First-principles data

Li2CdSiSe4 (I-42m) by SevenNet-0 (machine-learned potential) (remark: without LO-TO splitting) -> top optical phonon 396 cm⁻¹
CrPt2Sn (Fm-3m) by DFT-r2SCAN (remark: not the ground state) -> lowest optical phonon at the zone centre (negative if imaginary) 65.19 cm⁻¹
RuFe2ZnC (P4/mmm), +2.4% uniaxial strain along [001] by PBEsol+DMFT -> largest lasting moment of a d shell in the paramagnet 1.394 μB, largest instantaneous moment of a d shell 2.088 μB, mass enhancement of the quasiparticles 3.722
SnReSSe3 (#6) by DFT-HSE06 (remark: doubtful: it includes the strain energy of another functional's geometry) -> energy of formation -0.2 eV per atom